First-principles data

Compound & System & Theory & Remark & Thermodynamic threshold energy at 0 K [eV] \\
\hline
gas-phase dissociative ionization e⁻ + GeMe2 → GeMe + CH3⁺ + 2 e⁻ & - & ωB97M-V//ωB97X-D3(BJ) & not checked against measurements; a structure keeps a stray imaginary mode & 12.46 \\
neutral loss of C2H4 on electron ionization of gaseous AlF3(C2H4) (products: AlF3⁺ + C2H4 + 2 e⁻) & - & CCSD(T)//ωB97X-D3(BJ) & not checked against measurements & 15.22 \\
gas-phase dissociative electron attachment e⁻ + NC4H8 → C4H7N (SMILES C1=NCCC1) + H⁻ & parent molecule: the neutral radical of the pyrrolidino ligand & ωB97M-V//ωB97X-D3(BJ) & not checked against measurements & 0.51 \\
gas-phase dissociative electron attachment e⁻ + AlMe3(PH3) → AlMe3⁻ + PH3 & - & r²SCAN-D4//ωB97X-D3(BJ) & not checked against measurements & 0.39 \\
the gas-phase dissociative ionization e⁻ + GeH3(SH) → GeH3⁺ + SH + 2 e⁻ & - & ωB97M-V//ωB97X-D3(BJ) & not checked against measurements & 11.18 \\
gas-phase dissociative electron attachment e⁻ + GaCl2(dmae) → GaCl2⁻ + dmae & dmae: 2-dimethylaminoethoxo & r²SCAN-D4//ωB97X-D3(BJ) & not checked against measurements & 1.43 \\
the gas-phase dissociative ionization e⁻ + MgH(NMe2) → MgH⁺ + NMe2 + 2 e⁻ & - & CCSD(T)//ωB97X-D3(BJ) & not checked against measurements & 9.94 \\
electron-induced loss of a singly charged oxygen cation from gas-phase ReO2(OH) leaving neutral ReO(OH) and 2 free electrons & - & CCSD(T)//ωB97X-D3(BJ) & not checked against measurements; a large triples correction & 20.49 \\
electron-induced loss of a singly charged hydrogen cation from gas-phase NiH2 leaving neutral NiH and 2 free electrons & - & ωB97M-V//ωB97X-D3(BJ) & not checked against measurements; a ground state's spin is unsure & 15.41 \\
electron-impact ion-pair formation from gas-phase MoHCl4 giving MoHCl3⁺ and Cl⁻ & - & ωB97M-V//ωB97X-D3(BJ) & not checked against measurements & 7.62 \\
SiCl2(NiPr2)⁺ + Cl + 2e⁻ channel in electron ionization of gaseous SiCl3(NiPr2) & - & B2GP-PLYP-D3(BJ)//ωB97X-D3(BJ) & not checked against measurements & 11.00 \\
the gas-phase dissociative ionization e⁻ + Si(OH)(OEt)3 → Si(OH)(OEt)2⁺ + OEt + 2 e⁻ & - & PBE0-D3(BJ)//ωB97X-D3(BJ) & not checked against measurements; a structure keeps a stray imaginary mode & 11.13 \\
the gas-phase dissociative ionization e⁻ + CHF2CF2 → C2F4⁺ + H + 2 e⁻ & parent molecule: 1,1,2,2-tetrafluoroethyl radical & PBE0-D3(BJ)//ωB97X-D3(BJ) & not checked against measurements & 11.81 \\
gas-phase dissociative electron attachment e⁻ + AlMePh → AlPh + CH3⁻ & - & r²SCAN-D4//ωB97X-D3(BJ) & not checked against measurements & 2.15 \\
gas-phase ion-pair formation e⁻ + RuCpCl → RuCl⁺ + Cp⁻ + e⁻ & - & PBE0-D3(BJ)//ωB97X-D3(BJ) & not checked against measurements & 10.69 \\
dissociative (e,2e) ionization of gas-phase C3F8 to CF3⁺ and neutral C2F5 & parent molecule: octafluoropropane & PBE0-D3(BJ)//ωB97X-D3(BJ) & - & 12.76 \\
dissociative attachment of a free electron to MoCl4Br (gas phase, products MoCl4⁻ and Br) & - & PBE0-D3(BJ)//ωB97X-D3(BJ) & not checked against measurements & -1.41 \\
dissociative electron capture by AlS yielding Al⁻ + S in the gas phase & - & PBE0-D3(BJ)//ωB97X-D3(BJ) & not checked against measurements & 3.69 \\
gas-phase dissociative ionization e⁻ + IrMe(CO)2 → Ir(CO)2⁺ + CH3 + 2 e⁻ & - & CCSD(T)//ωB97X-D3(BJ) & not checked against measurements; a ground state's spin is unsure & 10.80 \\
IrFCl⁺ + F + 2e⁻ channel in electron ionization of gaseous IrF2Cl & - & B2GP-PLYP-D3(BJ)//ωB97X-D3(BJ) & not checked against measurements & 13.43 \\
ion-pair production in the gas phase (e + CoF(OH) → CoF⁺ + OH⁻ + e) & - & r²SCAN-D4//ωB97X-D3(BJ) & not checked against measurements & 11.49 \\
the gas-phase dissociative ionization e⁻ + Au(NH3) → Au⁺ + NH3 + 2 e⁻ & - & ωB97M-V//ωB97X-D3(BJ) & not checked against measurements & 9.37 \\
ionizing electron–MoCl5(SH) collision yielding a MoCl4(SH) cation made of loosely bound fragments, neutral Cl and 2 free electrons in the gas phase & - & r²SCAN-D4//ωB97X-D3(BJ) & not checked against measurements & 9.54 \\
gas-phase dissociative ionization e⁻ + SiF(OMe)2 → SiF(OMe)⁺ + OCH3 + 2 e⁻ & - & CCSD(T)//ωB97X-D3(BJ) & not checked against measurements & 12.37 \\
the gas-phase ion-pair formation e⁻ + [TaF5]2 → TaF5⁺ + TaF5⁻ + e⁻ & - & PBE0-D3(BJ)//ωB97X-D3(BJ) & not checked against measurements & 13.14 \\
ion-pair production in the gas phase (e + Se(OH)2 → Se(OH)⁺ + OH⁻ + e) & - & B2GP-PLYP-D3(BJ)//ωB97X-D3(BJ) & not checked against measurements & 10.15 \\
loss of O⁻ from IrOCl4 on gas-phase electron attachment to leave neutral IrCl4 & - & PBE0-D3(BJ)//ωB97X-D3(BJ) & not checked against measurements & 1.56 \\
the gas-phase dissociative ionization e⁻ + RuH(CO)3 → Ru(CO)3 + H⁺ + 2 e⁻ & - & ωB97M-V//ωB97X-D3(BJ) & not checked against measurements & 16.23 \\
gas-phase dissociative ionization e⁻ + InMe(tBu) → InMe⁺ + tBu + 2 e⁻ & - & PBE0-D3(BJ)//ωB97X-D3(BJ) & not checked against measurements & 7.90 \\
gas-phase dissociative electron attachment e⁻ + SbMe2(iPr) → SbMe2⁻ + iPr & - & PBE0-D3(BJ)//ωB97X-D3(BJ) & not checked against measurements & 1.37 \\
gas-phase dissociative electron attachment e⁻ + IrCp(CO)(NCMe) → Ir(CO)(NCMe) + Cp⁻ & NCMe: acetonitrile & ωB97M-V//ωB97X-D3(BJ) & not checked against measurements & 1.27 \\
gas-phase dissociative electron attachment e⁻ + Ph → C6H4 (SMILES c1ccccc#1) + H⁻ & parent molecule: phenyl radical & B2GP-PLYP-D3(BJ)//ωB97X-D3(BJ) & not checked against measurements & 2.99 \\